compound; space group; case; theory; remark; result
Cd₂HgS₃; Cc; mercury vacancy; r2SCAN+rVV10 with HSE06 band edges; further charges may be stable; "ZPL energy for electron capture by the -1 charge state 0.83 eV; reorganization energy for electron capture by the q = -1 defect 0.48 eV; mean energy of the phonons coupled to electron capture by a center of charge -1 16 meV; lower bound to the Huang-Rhys S factor for electron capture at a centre in charge state -1 29.8; classical barrier height E_b for radiationless electron capture at defect charge -1 0.06 eV"
ZnMgTe₂; P4̄m2; nitrogen atom occupying a tellurium lattice site, growth conditions giving the lowest defect formation energy; r2SCAN+rVV10 with HSE06 band edges; further charges may be stable; formation energy for E_F in the middle of the band gap 1.57 eV
TbAuGe; P63mc; (10-10) surface, ending in half a plane of Tb over AuGe; DFT (r2SCAN); -; Δz of surface Tb (positive away from the slab center) -0.42 angstrom
Bi₂Ba₃TeO₉; P3̄c1; (0001) facet, a half-occupied layer of Te termination above 3 O, from the bulk band edges; hybrid DFT (HSE06); -; E_vac − E_VBM 4.55 eV
SnRhZr; P6̄2m; (112̄1) facet, 2 Rh termination above 2 Zr and, on the other side, Rh termination above Sn; DFT (r2SCAN); -; "average surface energy 1.34 J m-2; half the trace of the mean surface stress tensor (tensile positive) 1.8 N/m"
CsSbF₄; Pbam; tellurium atom occupying an antimony lattice site, 4g (0.03, 0.37, 0); hybrid DFT (HSE06); -; "(-/+) transition level above the valence band 3.24 eV; (-/+) transition level below the conduction band 2.60 eV"
TmCaLiF₆; P4₂nm; fluorine vacancy, 4c site (0.2, 0.2, 0.51); hybrid DFT (HSE06); "further charges may be stable; 4f levels left out"; "(0/+) donor level above the valence band 7.67 eV; (0/+) donor level below the conduction band 1.58 eV; (-/0) acceptor level above the valence band 8.43 eV; (-/0) acceptor level below the conduction band 0.82 eV"
defect chalcopyrite Ga₂ZnTe₄; I4̄; nitrogen atom occupying a tellurium lattice site, growth conditions giving the lowest defect formation energy; r2SCAN+rVV10 with HSE06 band edges; further charges may be stable; "formation energy E_f of the defect with charge 0 for a Fermi level at the top of the valence band 2.85 eV; formation energy E_f of the defect with charge -1 for a Fermi level at the top of the valence band 3.02 eV"
C15 Al₂La; -; (111) facet, a half-occupied layer of Al termination above La; DFT (r2SCAN); -; isotropic part of the surface stress tensor (positive for tension) 2.1 N/m
GaN; -; carbon–germanium defect pair (C_N–Ge_Ga); DFT (r2SCAN); -; "association energy ((C_N-Ge_Ga)⁺ formed from C_N⁰ + Ge_Ga⁺, energy released on pairing) 0.41 eV; association energy ((C_N-Ge_Ga)⁰ formed from C_N⁻ + Ge_Ga⁺, energy released on pairing) 0.96 eV"
InZnPS; R3m; sulfur antisite on the phosphorus site; hybrid DFT (HSE06); -; "(0/+) donor level above the valence band 1.68 eV; (0/+) donor level below the conduction band 0.02 eV"
YNbO₈Se₂; Cmce; (110) facet, 3 O termination above 3 O and OSe, from the bulk band edges; hybrid DFT (HSE06); -; electron affinity (EA) 4.30 eV
Ca₄LaO₁₀B₃; Cm; yttrium atom occupying a calcium lattice site, site 4b, x/a = 0, y/b = 0.11, z/c = 0; r2SCAN with HSE06 band edges; -; "number of unpaired electrons (q = +1) 0.00; number of unpaired electrons (q = 0) 1; number of unpaired electrons (q = -1) 0.00"
Hg₂KF₆; C2/m; -; r2SCAN+rVV10; -; average volume per atom 18.8 A^3/atom
Ru2Si; C2/m; (100) surface, ending in Ru over Si; DFT (r2SCAN); -; γ_surf 2.80 J m-2
AuCa₆N; C2/m; -; r2SCAN+rVV10; -; "closest Ca–N contact distance 2.43 angstrom; closest Ca–Au contact distance 2.92 angstrom"